{"compound": "amorphous SiO2 with 4.1 OH per nm²", "system": "Cl atom (in Cl5Si2; bonded to Si; one of 5 alike) of the adsorbed product of the step O-H* + Si2Cl6 → O-Si(SiCl3)Cl2* + HCl (SiCl3 = trichlorosilyl), coverage 0.69 per nm²", "method": "PBEsol ΔSCF on r2SCAN+rVV10 geometries", "remark": "its lab check passed, but had no case like this; one small patch, and a learned potential made the glass; the surface is metastable, as it has a lower form; the product may have lower forms", "core-level Cl 2p3/2 binding energy (from the vacuum level of the adsorbate-free surface, calibrated to one measured line) [eV]": 205.77}
{"compound": "(001) surface of Pca2_1 HfO2", "system": "polar axis c, with water at a chemical potential of -1.5 eV from a free molecule's energy at 0 K, lowest termination found, mean of both sides, with H⁺ taken off on the polarization's positive face and H⁺ added on its negative one", "method": "r2SCAN+rVV10", "remark": "not checked against measurements", "water coverage [H2O per nm²]": 7.6}
{"compound": "oxygen interstitial (O_i) in a-In-Ga-Zn-O with In:Ga:Zn = 1:3:2", "system": "peroxide-type site, coordination in charge state 0: O_a (Ga 1.87 Å, Zn 2.05 Å), O_b (Zn 2.07 Å, In 2.14 Å)", "method": "r²SCAN", "remark": "a learned potential made the glass; not checked against measurements, and a related check on crystals missed; a single hole may be bound too weakly; one site in one model; a lower form of another sort isn't counted", "transition level below conduction band (0/-1) [eV]": 0.71, "transition level below conduction band (-1/-2) [eV]": 1.32, "transition level above valence band (0/-1) [eV]": 1.06, "transition level above valence band (-1/-2) [eV]": 0.45}
{"compound": "gas-phase oxidative addition Ru(PhEt) + HI → RuH(PhEt)I", "system": "PhEt: ethylbenzene", "method": "ωB97X-D3(BJ) (ωB97X-V for some structures)", "reaction entropy at 298 K and 1 bar [J/(mol K)]": -161.2, "zero-point contribution to the reaction enthalpy [kJ/mol]": 15.6}
{"compound": "Si", "system": "C interstitial defect complexed with a substitutional C atom, charge 0, D2d symmetry, local vibrational mode: the 3rd highest of 3", "method": "PBEsol at r2SCAN's lattice", "remark": "the ground state's spin is unsure", "harmonic wavenumber (64-site cell, one k-point) [cm-1]": 535}
{"compound": "reaction vtms* → Si(CH3)3* + CH2CH* on Cu(111)", "system": "vtms: vinyltrimethylsilane, SiC5H12", "method": "harmonic transition-state theory on optB88-vdW//rev-vdW-DF2", "remark": "the same calculation in rev-vdW-DF2 missed its lab check on barriers", "log10 of the forward rate constant in s⁻¹ (200 °C)": 1.7, "log10 of the forward rate constant in s⁻¹ (300 °C)": 3.5, "log10 of the forward rate constant in s⁻¹ (400 °C)": 4.7, "log10 of the backward rate constant in s⁻¹ (300 °C, per site at unit coverages)": 7.8, "log10 of the reaction probability per collision from the gas (300 °C)": -8.4}
{"compound": "freestanding (010)-oriented ZrO2 thin film 6 cation layers thick, cut from the ferroelectric orthorhombic Pca2_1 phase", "system": "polar axis: c, surface substitution: O by NH, 2 per face, cell area: 27 Å²", "method": "r2SCAN+rVV10", "remark": "not checked against measurements", "mean bond length of NH2 bound to 2 cations (at the surface) [Å]": 2.29, "mean Bader charge of NH2 bound to 2 cations (at the surface) [e]": -0.62, "mean bond length of O bound to 2 cations (at the surface) [Å]": 2.01, "mean Bader charge of O bound to 2 cations (at the surface) [e]": -1.28, "mean bond length of O bound to 4 cations (at the surface) [Å]": 2.22, "mean Bader charge of O bound to 4 cations (at the surface) [e]": -1.38}
{"compound": "clean (010)-oriented NiSi surface (Pnma convention, b shorter than a and c)", "system": "surface Ni atom (bonded to H and 4 Si, and to Si of the adsorbate; 0.2 Å above the adsorbate-free surface's top heavy atom) beside intact adsorbed SiH2(NMe2)2, coverage = 0.89/nm2", "method": "r2SCAN on r2SCAN+rVV10 geometries", "remark": "the thin slab distorts; the surface is metastable, as it has a lower form", "Bader charge of Ni (ground state) [e]": -0.53, "Bader charge of Ni (with the core hole, counting its charge) [e]": -0.12}
{"compound": "gas-phase reaction AgCl(PEt3) → AgCl + PEt3", "method": "ωB97M-V//PBE0-D3(BJ)", "remark": "not checked against measurements", "bond dissociation enthalpy at 298 K [kJ/mol]": 179.3, "Gibbs energy of reaction at 298 K and 1 bar [kJ/mol]": 133, "Gibbs energy of reaction at 500 K and 1 bar [kJ/mol]": 99, "Gibbs energy of reaction at 700 K and 1 bar [kJ/mol]": 65}
{"compound": "model 2 of the a-SiO2/a-InGaZnO4 interface with a nearby O vacancy and added H", "system": "a-InGaZnO4 side of interface 1, d = 3.2 Å", "method": "HSE06", "remark": "one site in one model; the passivant doesn't stay bonded at the defect; this method missed its lab check", "isotropic Ga-69 hyperfine coupling of the atom with the most spin (charge state +2) [MHz]": 1578.8}
{"compound": "gas-phase ion-pair formation e⁻ + ZnCp → Zn⁺ + Cp⁻ + e⁻", "method": "ωB97M-V//ωB97X-D3(BJ)", "remark": "not checked against measurements", "thermochemical threshold energy at 0 K [eV]": 8.30}
{"compound": "amorphous InGaZnO4 with 6.9×10¹⁴ OH/cm²", "system": "reaction [C6H6N]* + MoO2Cl2 → Cl* + [C6H6N]MoO2Cl at a full inhibitor layer of aniline (bound by aniline + OH* → C6H6N* + H2O; 4.3 per nm²), supercell area 1.16 nm², p_gas = 10 Pa", "method": "transition-state theory on optB88-vdW//r2SCAN+rVV10", "remark": "not checked against measurements; one patch of a glass that a learned potential made; the slab has a lower form; with estimated vibrations", "Arrhenius activation energy of desorption of the gaseous product (400 °C) [eV]": 0.90, "log10 of the rate constant of desorption of the gaseous product in s⁻¹ (400 °C)": 11.3}
{"compound": "N dangling bond (backed by three Ga) with O in place of the N near the interface of Al2SiO5 on GaN(0001)", "system": "1.2 Å deep in GaN, interface 2, N-face (000-1) GaN/Al2SiO5", "method": "HSE06", "remark": "one site in one model; not checked against measurements", "passivation reaction energy (negative if exothermic) exchanging atoms with O2 molecules and N2 molecules (Fermi level at mid-gap of GaN) [eV]": -4.20}
{"compound": "amorphous Ga-Zn oxide (Ga:Zn = 1:5)", "system": "Zn atom (bonded to 4 O at 1.96 to 2.00 Å), defect-free, quenched sample 2", "method": "r²SCAN", "remark": "such values missed their lab check; a learned potential made the glass", "quadrupole coupling C_Q of ⁶⁷Zn [MHz]": -15.6, "field-gradient asymmetry η": 0.80}
{"compound": "Pca2_1 HfO2:(Gd,Sc) with 6.25% Gd and 6.25% Sc on the cation sublattice and 3.12% charge-compensating V_O on the O sublattice", "system": "zero external stress, random alloy modelled by one Hf28Gd2Sc2O62 SQS", "method": "r²SCAN", "mean static permittivity (at fixed strain)": 21.8, "static permittivity along the long axis a (at fixed strain)": 19.4, "static permittivity along b (at fixed strain)": 22.4, "static permittivity along the polar axis c (at fixed strain)": 23.5}
{"compound": "the reaction Ru(cymene)(tmm)(g) + 14 (CH3)2NNH2(g) → Ru(s) + 14 CH3NCH2(g) + 14 HCN(g) + 24 H2(g)", "system": "cymene: p-cymene, tmm: trimethylenemethane", "method": "ωB97M(2) with measured sublimation enthalpies", "remark": "the same calculation in ωB97M-V missed its lab check", "reaction enthalpy at 298 K [eV]": 19.11}
{"compound": "the gas-phase ion-pair formation e⁻ + GaH3(AsH3) → GaH2(AsH3)⁺ + H⁻ + e⁻", "method": "r2SCAN-D4//ωB97X-D3(BJ)", "remark": "not checked against measurements", "thermochemical threshold energy at 0 K [eV]": 8.74}
{"compound": "amorphous InGaZnO_x (In/Ga/Zn molar ratio 2/1/1)", "system": "Zn atom (bonded to 4 O at 1.89 to 2.07 Å) (the lower in coupling of 2 such), sample 7, generated by quenching, no defect introduced", "method": "LAK on r2SCAN geometries", "remark": "such values missed their lab check; a learned potential made the glass", "quadrupole coupling C_Q of ⁶⁷Zn [MHz]": 23.5}
{"compound": "non-crystalline In-Ga oxide of metal composition In:Ga = 1:2", "system": "O atom (bonded to 3 Ga; 3.09 Å from the defect) at interstitial H (charge -1; as a hydroxyl; nearest metals Ga at 2.3 Å, Ga at 2.6 Å, Ga at 2.7 Å, In at 2.8 Å and Ga at 3.1 Å)", "method": "r²SCAN", "remark": "not checked against measurements; a learned potential made the glass; metals trap two of the electrons, and in HSE06 such forms are almost never as stable as charge +1; includes a lasting rearrangement of the glass; without the cell's charged background, about 0.2 eV higher per unit of positive charge; with the core hole its sign may differ", "initial-state O 1s binding-energy shift (relative to its element's mean in the defect-free film) [eV]": 0.42, "initial-state O 1s binding-energy shift (relative to the same atom without the defect) [eV]": -0.19}
{"compound": "step HCl* + O* → OH* + Cl* on the (111) facet of Ir", "method": "r2SCAN+rVV10//rev-vdW-DF2", "remark": "not checked against measurements", "reaction energy (each species adsorbed separately) [eV]": -1.06}
{"compound": "beta-Si3N4", "system": "As diffusing interstitially, path: the lowest for long-range travel along one line, charge -1", "method": "PBEsol", "remark": "not checked against measurements", "migration barrier [eV]": 0.29, "migration volume (positive if pressure raises the barrier) [Å³]": -1.5, "slope of the migration barrier with tensile biaxial strain in the (001) plane [meV/%]": 54, "slope of the migration barrier with tensile strain under uniaxial stress along [100] (minimum over orientations) [meV/%]": -45, "slope of the migration barrier with tensile strain under uniaxial stress along [100] (maximum over orientations) [meV/%]": 101}
{"compound": "gas-phase reaction AlH2(MeCp) → AlH3 + cyclo[C(CH2)CHCHCHCH]", "method": "transition-state theory on ωB97M(2)//PBE0-D3(BJ) with Lindemann falloff", "remark": "the same calculation in ωB97M-V missed its lab check on main-group rates; the saddle lies below the separated products; a bond opens before this saddle, over an unknown barrier", "log10 of an upper bound on the rate constant in s⁻¹ (300 °C, in 100 Pa of N2)": -5.1}
{"compound": "loss of one H atom from adsorbed CH3CCHC(CH)O to the Mo(321) surface, leaving CH3CCHC(C)O* and H*", "method": "rev-vdW-DF2", "C-H distance in the transition state (breaking bond) [Å]": 1.48, "magnitude of the transition state's imaginary frequency (rigid slab) [cm-1]": 972, "net Bader charge on the adsorbate in the transition state [e]": -2.31, "zero-point correction to the forward barrier [eV]": -0.12}
{"compound": "hydroxylated β-Ga2O3(010), with 5.8 terminal OH and 5.8 bridging OH per nm²", "system": "reaction O-H* + (O)2GaEt* → (O)3Ga* + C2H6 (later ligand exchange; following O-H* + GaEt3 → O-GaEt2* + C2H6 and then O-H* + O-GaEt2* → (O)2GaEt* + C2H6; the grafted Ga is bonded to two O and two OH of the surface), 1.37 nm² cell", "method": "transition-state theory on r2SCAN+rVV10", "remark": "this method missed its lab check on barriers", "log10 of the rate constant of crossing the barrier in s⁻¹ (100 °C)": -6.1, "log10 of the rate constant of crossing the barrier in s⁻¹ (200 °C)": -2.1, "log10 of the rate constant of crossing the barrier in s⁻¹ (300 °C)": 0.6, "log10 of the rate constant of crossing the barrier in s⁻¹ (400 °C)": 2.4}
{"compound": "hexagonal SiC (4H, P6₃mc) with 1.3×10²¹ Bi atoms/cm³ occupying 2.78% of the C positions", "system": "ordered array of neutral impurities on hexagonal (h) sites, 4 nearest-neighbor Si, pure host's r2SCAN lattice, local symmetry 3m, spin-orbit coupling neglected", "method": "r²SCAN", "remark": "not checked against measurements; another form is close in energy, and other methods may prefer it; the valence band edge is ill-defined", "calculated mean energy of the lowest minority-spin impurity band in the gap (above the valence band edge) [eV]": 0.25, "calculated bottom of the lowest minority-spin impurity band in the gap (above the valence band edge) [eV]": 0.01, "calculated top of the lowest minority-spin impurity band in the gap (above the valence band edge) [eV]": 0.94, "filling of the lowest minority-spin impurity band in the gap [%]": 100, "share on Bi of the lowest minority-spin impurity band in the gap [%]": 28, "share on Bi's neighbors of the lowest minority-spin impurity band in the gap [%]": 14}
{"compound": "pseudomorphic Ti on Zr(0001)", "system": "2 monolayers", "method": "r2SCAN+rVV10", "remark": "the slab's magnetism may be an artefact", "work function [eV]": 3.78, "shortest distance from the first layer to substrate Zr [Å]": 3.04, "magnitude of the top layer's Hirshfeld spin moment per atom [μB]": 1.43, "top layer's d-band centre relative to the Fermi level [eV]": 1.12}
{"compound": "the gas-phase dissociative ionization e⁻ + As(OMe) → As + OCH3⁺ (rearranged) + 2 e⁻", "method": "B2GP-PLYP-D3(BJ)//ωB97X-D3(BJ)", "remark": "not checked against measurements", "thermochemical threshold energy at 0 K [eV]": 9.90}
{"compound": "OH-terminated α-Al2O3(0001) with 15.3 bridging OH nm⁻²", "system": "band of the bend of OH bonded to two Al (the highest in wavenumber of 4 such; one mode per cell) at the reacting site after the step O-H* + O-MoF5* → (O)2MoF4* + HF (earlier: MoF6 binds at O-H and loses F as HF), 1.4 nm² surface cell", "method": "r2SCAN+rVV10", "remark": "not checked against measurements; the product may have lower forms", "infrared intensity (per cell, field normal to the surface) [km/mol]": 0.3}
{"compound": "amorphous SiOCN with 11% H (modelled as Si40O40N18C10H14)", "system": "reaction Si-O + H2O → Si-OH + H-O of one molecule with one Si-O bond, at one 1.67 Å bond picked for a low product, with the attacked Si bonded to 3 O and 1 C, and the leaving O to 2 Si at an angle of 172° to the bond", "method": "rev-vdW-DF2 on r2SCAN+rVV10 geometries", "remark": "barely checked against measurements; the glass is a bond-switching model; probably about 0.2 eV too low, to judge by coupled cluster on molecules", "transition-state energy (relative to the free gas and the empty glass) [eV]": 1.08, "activation barrier (from the molecule's lowest state beside the bond) [eV]": 1.66}
{"compound": "clean tungsten (110) surface", "system": "reaction WCl5 → WCl4* + Cl* at a full inhibitor layer of bis(dimethylamino)dimethylsilane (bound by SiMe2(NMe2)2 → SiC4H12N* + C2H6N*; 1.3 per nm²), surface cell area 1.48 nm²", "method": "rev-vdW-DF2//r2SCAN+rVV10", "remark": "not checked against measurements", "reaction energy (from the separated reactants to the adsorbed products) [eV]": -3.39}
{"compound": "addition channel of the gas-phase MoO2Cl2 + N2H4 reaction leading to MoO(NH2NH)(OH)Cl2", "method": "ωB97X-D3(BJ)", "Hirshfeld charge on the Mo in the first reactant [e]": 0.89, "H-N distance (reacting bond in the second reactant) [Å]": 1.02, "H-N Mayer bond order (reacting bond in the second reactant)": 0.99}
{"compound": "the aqueous oxidation of the Ge-H bond of GeH(SiH3)F-H (a cluster model of SiGe) by peracetic acid", "system": "3 further explicit waters, etchant at 1 mol/L, multistep oxidation", "method": "PBE0-D3(BJ)/SMD//B3LYP-D4", "remark": "this method missed its lab check; B3LYP-D4 and ωB97M-V disagree, so the saddle may be misplaced; ωB97M-V's barriers for Ge and SiGe are far above those from measured etch rates", "Gibbs energy barrier at 25 °C (largest rise from the reactants or any minimum reached first) [kJ/mol]": 102.0, "log10 of the Eyring rate per bond in s⁻¹ (25 °C, 1 mol/L of etchant)": -5.1}